* a free-standing (001) film of 6 cation layers cut from polar orthorhombic (Pca21) ZrO2, polar axis c, 1×2 cell, with 2 × (OH⁻ added on the positive face and H⁺ added on the negative face), doped with 1 Ti for Zr per 53 Å² cell, dopants in the outermost cation layer at the polarization's positive face: r2SCAN+rVV10 (remark: not checked against measurements; sensitive to the arrangement of H) vacuum-level offset of the doped film minus that of the undoped film (positively polarized surface relative to negatively polarized surface) -0.09 eV
* a free-standing (001) film of 6 cation layers cut from polar orthorhombic (Pca21) Hf0.5Zr0.5O2, polar axis c, Hf and Zr in alternate planes, 1×2 cell, with 2 × (OH⁻ added on the positive face and H⁺ added on the negative face), doped with 1 La for Hf and 1 interstitial H per 53 Å² cell, dopants in the outermost cation layer at the polarization's negative face: r2SCAN on r2SCAN+rVV10 geometries (remark: not checked against measurements; sensitive to the arrangement of H) vacuum-level offset of the doped film minus that of the undoped film (positively polarized surface relative to negatively polarized surface) 0.50 eV